{"compound": "H diffusion along the coincidence interface of Ru(0001) with N-terminated WC-type TaN(0001)", "system": "commensurate 16:13 interface supercell, rotated 13.9°, TaN strained 2.2%/2.2%", "method": "RPBE", "remark": "the same calculation in r2SCAN missed its lab check; an idealized interface", "energy of substitutional H above the most favourable H configuration there [eV]": 0.00, "E(H_i) − E(most stable H state there) [eV]": 0.03}